## NaYSeTe [R3m]
PBEsol on HSE06 bands+SOC results
remark: doubtful
electron mobility at 300 K (mean over directions): 39.84 cm²/(V s)
electron mobility at 300 K (in the basal plane): 43.75 cm²/(V s)
electron mobility at 300 K (along c): 32.02 cm²/(V s)
hole mobility at 300 K (mean over directions): 44.60 cm²/(V s)
hole mobility at 300 K (in the basal plane): 61.77 cm²/(V s)
hole mobility at 300 K (along c): 10.25 cm²/(V s)

## Cd2SeTe [R3m], -1% uniaxial strain along [0001]
PBEsol on HSE06 bands+SOC results
electron mobility at 300 K (mean over directions): 895.5 cm²/(V s)
electron mobility at 300 K (along the stress): 917.2 cm²/(V s)
electron mobility at 300 K (across the stress, on average): 884.7 cm²/(V s)
hole mobility at 300 K (mean over directions): 114.2 cm²/(V s)
hole mobility at 300 K (along the stress): 29.51 cm²/(V s)
hole mobility at 300 K (across the stress, on average): 156.5 cm²/(V s)